Calculated properties

antiperovskite Rb3AuO (Pm-3m) by r2SCAN meta-GGA -> density ρ 4.59 g cm⁻³, formation energy with respect to competing phases 18 meV/atom
HgCd7S16 (R-3), temperature: 900, bands: hse06, carriers: electrons, doping: 19 by perturbation theory (r2SCAN) -> electronic contribution to the dielectric constant as entered in AMSET 7.1
Mg2B2O (R-3m) by DFT-LDA -> shear modulus of elasticity 114 GPa, E 276 GPa
LiPtAsO5 (C2/c) by HSE06 hybrid DFT -> calculated lowest direct bandgap 4.00 eV
TmAgSe2 (P-3m1) by r2SCAN meta-GGA -> density ρ 7.70 g cm⁻³, formation energy with respect to competing phases 12 meV/atom; vs observed: TmAgSe2 (orthorhombic, AgErSe2 type, P212121): density = 7.35 g/cm³ (X-ray density)
Ti4In2B2C (R-3m), (0001) surface plane by r2SCAN meta-GGA -> surface energy 1.9 J/m2
GeTc2O6 (P-31m) by r2SCAN meta-GGA -> net spin moment 0.0 μB/atom
MoZnAs2 (R3m) by HSE06 hybrid DFT -> volume per atom 18 Å^3/atom
Cs2NaSbCl6 double perovskite, (100) surface plane by r2SCAN+rVV10 -> surface energy 0.2 J/m2
Ta2Nb2V7Ge (P-3m1) by r2SCAN meta-GGA -> bulk elastic modulus 199 GPa
BaCdTi2O6 (Fm-3m) by HSE06 hybrid DFT -> electronic contribution to the dielectric constant 5.76, lowest zone-center optical phonon frequency -226 1/cm, highest zone-centre vibrational frequency including the LO shift 839 1/cm
disilicon trioxide (R-3c), (0001) surface plane by r2SCAN meta-GGA -> surface energy 1.7 J/m2
Ni4TaNb3Sb4O24 (P2) by Meep, on r2SCAN+U with the gap of HSE06 -> WGP extinction ratio at λ = 193 nm 46.0 dB, WGP transmittance T at λ = 193 nm 28 %
BeO (F-43m) by r2SCAN meta-GGA -> heat of formation -3.0 eV/atom; vs observed: BeO (wurtzite, P63mc): formation enthalpy = -609.6 kJ/mol, or -3.159 eV/atom (298 K)
LuCu6Ta7O22 (C2), temperature: 300 by r2SCAN+U -> c-axis lattice thermal conductivity at 300 K from the Boltzmann transport equation with r2SCAN+U 1.71 W/m-K
LaGd4Y3O8Te2F4 (Amm2) by r2SCAN meta-GGA -> heat of formation -3.7 eV/atom